Calculated properties

WN in P63/mmc | PBEsol | density of electronic states g(E) within roughly 0.2 eV on either side of the Fermi level: 0.307 states/eV per atom | VRH shear modulus G: 241.2 GPa | Hill-averaged Young's modulus: 604.7 GPa | single-crystal elastic constant C11: 706.0 GPa | single-crystal elastic constant C12: 258.9 GPa | single-crystal elastic constant C13: 233.1 GPa [measured: WN (phase not stated): Young's modulus 390 GPa (single crystal)]
tetragonal Hf₄N₃ in No. 139 | PBE | density of electronic states g(E) within roughly 0.2 eV on either side of the Fermi level: 0.429 states/eV per atom
cubic Cu₂NiBi in No. 225 | PBEsol | density of electronic states g(E) within roughly 0.2 eV on either side of the Fermi level: 0.371 states/eV per atom | ⟨v_F⟩: 6.008 10⁵ m/s
tetragonal Hf₂TiN₃ in No. 139 | revTPSS | density of electronic states g(E) within roughly 0.2 eV on either side of the Fermi level: 0.335 states/eV per atom